Computed values

- Sr2MgAu [R3m]: r²SCAN+SOC heat of formation -0.43 eV/atom